{"compound": "ordered W0.5Mo0.5Pt", "space_group": "Pm", "system": "+3% strain applied along the [001] axis", "method": "DFT-PBE", "density of electronic states g(E) within roughly 0.2 eV on either side of the Fermi level [states/eV per atom]": 0.781}
{"compound": "Si2GeSn", "space_group": "P3m1", "system": "+3% uniaxial strain along [11-20]", "method": "DFT (LDA)", "density of electronic states g(E) within roughly 0.2 eV on either side of the Fermi level [states/eV per atom]": 0.083, "strain energy [meV atom⁻¹]": 6.239, "applied uniaxial stress (σ > 0 for tension) [GPa]": 2.910}
{"compound": "MoNiP2", "space_group": "P6_3/mmc", "system": "+2.4% strain applied along the [0001] axis", "method": "DFT-PBE", "density of electronic states g(E) within roughly 0.2 eV on either side of the Fermi level [states/eV per atom]": 0.310, "strain energy [meV atom⁻¹]": 5.855, "applied uniaxial stress (σ > 0 for tension) [GPa]": 5.485}
{"compound": "WPCl", "space_group": "P-6m2", "method": "PBE+D3(BJ)", "density of electronic states g(E) within roughly 0.2 eV on either side of the Fermi level [states/eV per atom]": 0.653}
{"compound": "NaLiFe2Bi2", "space_group": "P4mm", "method": "DFT-PBEsol", "density of electronic states g(E) within roughly 0.2 eV on either side of the Fermi level [states/eV per atom]": 0.363, "maximum spin magnetic moment on a single atom [μ_B]": 2.509}
{"compound": "ordered Cd0.5Hg0.5O", "space_group": "P4/mmm", "system": "(001) biaxial strain, ε = +1.5%", "method": "DFT-PBE", "density of electronic states g(E) within roughly 0.2 eV on either side of the Fermi level [states/eV per atom]": 0.158, "average Fermi velocity [10⁵ m/s]": 3.645, "strain energy [meV atom⁻¹]": 1.618, "avg. in-plane stress (+ = tension) [GPa]": 1.373}
{"compound": "Ga2AsBi", "space_group": "P-4m2", "method": "rSCAN", "density of electronic states g(E) within roughly 0.2 eV on either side of the Fermi level [states/eV per atom]": 0.384}
{"compound": "Ni6FeMn", "space_group": "P4/mmm", "system": "(100) biaxial strain, ε = +1.5%", "method": "DFT (LDA)", "density of electronic states g(E) within roughly 0.2 eV on either side of the Fermi level [states/eV per atom]": 0.847, "electron spin polarization in an energy window around EF [%]": -24.64, "maximum spin magnetic moment on a single atom [μ_B]": 3.017}